Calculated properties

According to SCAN+rVV10, Co2WSi6 (space group C222, orthorhombic) (remark: doubtful: it includes the strain energy of another functional's geometry) has a formation energy per atom of 0.00 eV per atom.

According to PBEsol, Cu5Sn (space group F-43m, cubic) has a formation energy per atom of 0.05 eV per atom.

At the LDA level, Ag2ScGaSSe3 (space group P1) shows a formation energy per atom of -0.73 eV per atom.

At the rSCAN level, Mg4SSeTe2 (space group P3m1) (remark: doubtful: it includes the strain energy of another functional's geometry) shows a formation energy per atom of -1.27 eV per atom.

According to r²SCAN, Ti6PtIn (space group Pm-3) has a formation energy per atom of -0.42 eV per atom.

At the r2SCAN+D3(BJ) level, Sr5CaGa4As8 (space group C2, monoclinic) shows a formation energy per atom of -1.08 eV per atom.

At the PBEsol level, Rb2HfCl2I4 (space group C2/m, monoclinic) shows a formation energy per atom of -1.60 eV per atom.

At the LDA level, Rb2FeRuO6 (space group R3m, rhombohedral) (remark: doubtful: it includes the strain energy of another functional's geometry) shows a formation energy per atom of -1.65 eV per atom.

At the MACE-MPA-0 (machine-learned potential) level, ScTaAg8 (space group P4/m, tetragonal) shows a formation energy per atom of 0.08 eV per atom.

According to r²SCAN, Ba2SeS2 (space group Cmc21, orthorhombic) has a formation energy per atom of -1.87 eV per atom.

At the LDA level, Na2CdSbH (space group P4/mmm, tetragonal) shows a formation energy per atom of -0.28 eV per atom.

According to r2SCAN+SOC, ZrTi2InC (space group P4/mmm, tetragonal) has a formation energy per atom of -0.66 eV per atom.

At the vdW-DF-cx level, Zr2IClBr4 (space group Pm, monoclinic) shows a formation energy per atom of -1.89 eV per atom.

At the SevenNet-0 (machine-learned potential) level, Ni3Sb (space group Pm-3m, cubic) shows a formation energy per atom of -0.17 eV per atom. In the lab, Ni3Sb (δ, Pmmn) shows a formation enthalpy of -75.3 kJ/mol.

According to LDA, ZnCN2 (space group R-3m, rhombohedral) (remark: doubtful: it includes the strain energy of another functional's geometry) has a formation energy per atom of -0.30 eV per atom.

At the PBEsol level, Ra2SrSeS2 (space group C2/c) shows a formation energy per atom of -1.99 eV per atom.

At the PET-OMat-S+D3(BJ) (machine-learned potential) level, CsKZnSiTe4 (space group I222) shows a formation energy per atom of -0.59 eV per atom.

According to HSE06, Zn2GeO4 (space group Imma, orthorhombic) has a formation energy per atom of -1.62 eV per atom.

According to SOGGA11, Na5BiF8 (space group C2/m) (remark: doubtful: it includes the strain energy of another functional's geometry) has a formation energy per atom of -2.45 eV per atom.

According to HSE06, Ag2In (space group C2/c, monoclinic) has a formation energy per atom of -0.08 eV per atom.

At the PBEsol level, LaYMn2Ru2P4 (space group C222, orthorhombic) shows a formation energy per atom of -1.04 eV per atom.

At the optB88-vdW level, AgMg2GaSe4 (space group I-42m) (remark: doubtful: it includes the strain energy of another functional's geometry) shows a formation energy per atom of -0.88 eV per atom.

At the HSE06 level, HfZrRuN3 (space group P3m1, trigonal) (remark: doubtful: it includes the strain energy of another functional's geometry) shows a formation energy per atom of -1.15 eV per atom.

At the r²SCAN level, LaPd2SbAs (space group Cmcm, orthorhombic) shows a formation energy per atom of -0.95 eV per atom.

At the LDA level, Cs2CaBrClI2 (space group Immm) (remark: doubtful: it includes the strain energy of another functional's geometry) shows a formation energy per atom of -2.13 eV per atom.

According to MACE-MPA-0 (machine-learned potential), RbBeAs (space group P-6m2, hexagonal) has a formation energy per atom of -0.35 eV per atom.

At the PBEsol level, BaMgHfSe4 (space group P4/nbm, tetragonal) shows a formation energy per atom of -1.42 eV per atom.

At the PET-OMAD-S (machine-learned potential) level, CaIrN (space group P42/mmc, tetragonal) (remark: doubtful: it relaxed to a cell whose proportions differ from the given one's by over 8%) shows a formation energy per atom of -0.65 eV per atom.

At the LDA level, CaPdAl (space group P4/nmm) shows a formation energy per atom of -0.73 eV per atom.

According to PET-MAD-S 1.6 (machine-learned potential), HfPtGe (space group P63mc) has a formation energy per atom of -0.98 eV per atom.

At the r2SCAN-L level, CaAlNbIr2 (space group I-4m2) shows a formation energy per atom of -0.70 eV per atom.

At the HSE06 level, tetragonal AgInSe2 shows a formation energy per atom of -0.56 eV per atom. Measurements on AgInSe2 (I-42d) find a formation enthalpy of -241.8 kJ/mol, or -0.6265 eV/atom.